DFT results

* monoclinic ZrO2 in P21/c, N on O's site next to Ti on Zr's site, charge +2, spin 1/2, on the O site with 3 Zr at a mean 2.09 Å, about C1 symmetry, nucleus: Zr with 7 O at 2.07 to 2.28 Å, 3.12 Å from the atom with the most spin: PBEsol on HSE06 geometries (remark: hardly checked against measurements for such a metal; the isotropic part lacks core polarization) anisotropic component (A∥ − A_iso)/2 of the ⁹¹Zr hyperfine tensor -2.40 MHz
* AlN(10-10), with one NH2 on each top Al and one H on each top N, band of the Al-N stretch of NH bonded to Al and Hf (one mode per cell) at the reacting site after the step N-H* + Hf(NMe2)4 → N-Hf(NMe2)3* + HNMe2, 0.9 nm² cell: GGA-PBEsol (remark: not checked against measurements; the product may have lower forms; rough, from few k-points) IR band intensity per simulation cell (sum over both field directions parallel to the surface) 150 km/mol
* gas-phase reaction GaHF2 + H2 → GaH2F + HF: PW6B95-D3(BJ)//ωB97X-D3(BJ) enthalpy of reaction at 298 K 78.1 kJ mol⁻¹
* low-cristobalite SiO2(101) carrying 4.9 single (Q³) SiOH groups per 100 Å², reaction O-SiH3* + Me2NNH2 → O-SiH2(NHNMe2)* + H2 (co-reactant's ligand exchange; following O-H* + SiH3(NiPr2) → O-SiH3* + HNiPr2; the grafted Si is bonded to one O of the surface), 1.63 nm² cell: r2SCAN+rVV10 ZPVE correction to ΔE‡ referenced to the adsorbed reactants -0.08 eV, zero-point vibrational energy (ZPVE) correction to the transition state energy with respect to the isolated reactants 0.00 eV, ZPE correction to the pre-reaction adsorption energy 0.07 eV, ZPE correction to the reaction energy from separated reactants to separated products -0.17 eV
* rhodium silicide in Pnma, sulfur trapped by the silicon vacancy, S next to 6 Rh and 2 Si: r²SCAN S vibrational energy ħω (lowest of three modes, frozen host lattice) 31 meV, S vibrational energy ħω (middle of three modes, frozen host lattice) 36 meV, energy of the highest of the three local vibrational modes of S in a frozen host lattice 39 meV
* rutile (titanium dioxide), palladium substituting for titanium, net spin 2 μB at charge +2 and 1 μB at charge +1: HSE (remark: the same atoms are lower as another defect; depends on the cell's size) mass-weighted atomic displacement between the relaxed +2 and +1 charge states 4.04 amu^½ Å, ΔR_max between charge states +2 and +1 0.20 Å
* clean GaN(10-10), Ge atom (in GeH3; bonded to 3 H, and to N of the surface) of reacted GeH4 (split into GeH3 (on N) and H (on Ga)), coverage 1.01 per nm²: PBEsol ΔSCF on r2SCAN+rVV10 geometries (remark: its lab check passed, but had no case like this; a 3p hole stands in for the 3d one; other products may be lower) binding energy E_b of the germanium 3d5/2 level with respect to the vacuum level of the surface without adsorbates (calibrated to one measured line) 35.98 eV
* Pca2₁ Hf0.5Zr0.5O2 with Sc on 6.25% and P on 6.25% of the cation sites, stress-free, one quasi-random Hf14Zr14Sc2P2O64 cell: HSE (remark: not checked against measurements) a 5.259 Å, cell parameter b 5.015 Å, c 5.085 Å